BaCaO4 [Cmme] (periodic 2/2 multilayer) was studied in r2SCAN, where its calculated E_gap equals 2.94 eV.
Within PBEsol, Ba4CuAuAs2 [P4/mmm] (periodic 1/1 multilayer) (remark: doubtful: the gap is so narrow that the bands may be inverted) is found to have a hole effective mass mh* harmonically averaged over directions of 0.172 m0.
Within PBEsol, Ca2MgGa7 [P-4m2] is found to have a volume of 20.3 Å3/atom.
Nb2Al3Pt3 [Pmmn] (periodic 2/2 multilayer) was studied in PBEsol, where its volume equals 15.5 Å3/atom.
Within PBEsol, InBiTeSe [R3m] (periodic 1/1 multilayer) is found to have a Voigt–Reuss–Hill shear modulus of 23.86 GPa, a VRH-averaged elastic modulus E of 59.68 GPa, a largest normal-mode wavenumber at the simulation cell's Brillouin-zone center of 119.5 1/cm, a Hill-averaged Poisson ratio of 0.250, a longitudinal acoustic velocity (polycrystalline average) of 3.106 km s⁻¹ and a transverse acoustic velocity vT in polycrystalline form of 1.792 km s⁻¹.
An atomically thin sheet of In2O (bilayer, one layer rotated by 180°, In directly above In) was studied in r2SCAN+D3(BJ) (remark: doubtful), where its adhesion energy between the two layers equals 0.447 J m⁻².
Within BLYP, MgIr2CoC [P4/mmm] (remark: doubtful) is found to have a total magnetic moment per atom of 0.23 μ_B/atom.
cubic Laves phase YAl2 was studied in PBEsol+SOC, where its DOS near EF (about ±0.4 eV) equals 0.539 states/eV per atom.
Within r2SCAN, Hf3Au [P4/mmm] is found to have an a of 3.187 Å, a cell length c of 8.111 Å, a density of 14.76 g/cm3, a mean nearest-neighbour distance of 2.993 Å and an avg. distance from Hf to its 12 NNs of 3.102 Å.
V2Ru4ZnSi [P4/nmm] (2 + 2 superlattice) was studied in r2SCAN, where its density equals 9.533 g/cm3, its mean nearest-neighbour distance equals 2.529 Å, its a equals 4.186 Å, its cell length c equals 11.92 Å, its avg. distance from Si to its 8 NNs equals 2.547 Å and its avg. distance from Zn to its 8 NNs equals 2.592 Å.
Within PBEsol, AgAu6In [P-6m2] is found to have a calculated E_gap of 0.00 eV.
BaCo2GaAs [Cmme] (2 + 2 superlattice) was studied in PBEsol+DMFT, where its largest lasting magnetic moment of any d shell in the paramagnetic regime equals 0.268 μ_B, its max. instantaneous d moment equals 1.432 μ_B and its quasiparticle mass renormalisation equals 1.411.